Calculations on oxygen at the carbon position paired with a silicon vacancy (O$_{C}$–V$_{Si}$) in 4H-SiC (4H polytype, charge 0, spin 1, on the hexagonal site of C and the quasi-cubic site of Si, about Cs symmetry, nucleus: C with 3 Si at 1.82 to 1.84 Å, with the most spin, mean of 2 alike) with HSE yield a principal ¹³C hyperfine coupling constant of smallest magnitude of 37.7 MHz, a principal ¹³C hyperfine coupling constant of intermediate magnitude of 38.2 MHz, a largest-magnitude principal value of the ¹³C hyperfine tensor of 112 MHz and a core polarisation term of the ¹³C isotropic HFCC of -28.1 MHz.